Calculated properties

## cubic zinc-blende AlN with 16.7% of the cations substituted by Ca and 8.33% by V, zero stress, one Al$_{36}$Ca$_{8}$V$_{4}$N$_{48}$ special quasirandom structure (SQS)
r²SCAN results
remark: not checked against measurements
a-axis lattice parameter: 4.518 Å

## amorphous HfO2 on amorphous Al2O3, O atom (bonded to 1 Al at 1.80 Å and 2 Hf at 2.01 to 2.27 Å; 4.9 Å from the defect's centre; 1.6 Å into the amorphous HfO2 from the interface) at an O vacancy (charge 0; 1.0 Å into the amorphous Al2O3 from the interface) in a stack
HSE06 ΔSCF results
remark: atoms' shifts narrowly missed their lab check; one small model of the interface
O 1s core-level shift (CLS) referenced to the same atom in the defect-free cell: -0.07 eV

## a-InGaZnO$_{4}$ cooled at a rate of 3 × 10¹² K/s, Ga atom (bonded to 5 O; 3.47 Å from the defect) at an O vacancy (charge +2; the missing O was bonded to 3 In; nearest metals In at 1.9 Å, In at 2.3 Å, In at 2.3 Å, Ga at 3.0 Å and Ga at 3.5 Å)
HSE06 on r²SCAN geometries results
remark: such values missed their lab check; a learned potential made the glass
⁷¹Ga C_Q: 12.0 MHz

## Si, interstitial boron, defect charge +1, point group C3v
r²SCAN results
smallest bond length r(B–Si) at the defect centre (64-site cell, one-point Brillouin-zone sampling): 2.010 Å
net μ$_{spin}$: 0 μ_B